{"compound": "ordered Mg0.4Zn0.6S0.4Se0.6", "space_group": "R3m", "method": "r2SCAN", "remark": "without LO-TO splitting", "highest Γ-point phonon frequency [cm⁻¹]": 380}
{"compound": "antifluorite Li2Te", "system": "(001)-plane biaxial strain: -1.5%", "method": "r2SCAN+D3(BJ)", "remark": "without LO-TO splitting", "highest Γ-point phonon frequency [cm⁻¹]": 328}
{"compound": "CrSe4Te2W2", "space_group": "P3m1", "system": "-1.2% [0001] uniaxial strain", "method": "rVV10", "remark": "not the ground state; doubtful; without LO-TO splitting", "highest Γ-point phonon frequency [cm⁻¹]": 325}
{"compound": "AlCuO6Sn2", "space_group": "R3", "method": "PBEsol", "remark": "without LO-TO splitting", "highest Γ-point phonon frequency [cm⁻¹]": 639}
{"compound": "FeNiPt", "space_group": "I4mm", "method": "HSE06", "remark": "doubtful: it relaxed to a cell whose proportions differ from the given one's by over 8%; without LO-TO splitting", "highest Γ-point phonon frequency [cm⁻¹]": 266}
{"compound": "ordered Ba0.5Sr0.5GaGe", "space_group": "P4mm", "method": "SevenNet-0 (machine-learned potential)", "remark": "without LO-TO splitting", "highest Γ-point phonon frequency [cm⁻¹]": 119}
{"compound": "IrRuW2", "space_group": "I4/mmm", "method": "r2SCAN", "remark": "without LO-TO splitting", "highest Γ-point phonon frequency [cm⁻¹]": 210}
{"compound": "In3Ga2P3As2", "space_group": "R3m", "method": "r2SCAN", "remark": "without LO-TO splitting", "highest Γ-point phonon frequency [cm⁻¹]": 363}
{"compound": "OSe3Te", "space_group": "P1", "system": "(010)-plane biaxial strain: -1%", "method": "HSE06", "remark": "without LO-TO splitting", "highest Γ-point phonon frequency [cm⁻¹]": 740}
{"compound": "monoclinic NiP2", "space_group": "C2/c", "system": "+3% (010) biaxial strain, out-of-plane dimension fixed", "method": "PBEsol", "remark": "without LO-TO splitting", "highest Γ-point phonon frequency [cm⁻¹]": 427}
{"compound": "ordered Hg0.375Cd0.625S", "space_group": "R3m", "method": "r2SCAN", "remark": "without LO-TO splitting", "highest Γ-point phonon frequency [cm⁻¹]": 292}
{"compound": "CoMgZr", "space_group": "Cmcm", "system": "external pressure of 3 GPa", "method": "r2SCAN", "remark": "without LO-TO splitting", "highest Γ-point phonon frequency [cm⁻¹]": 297}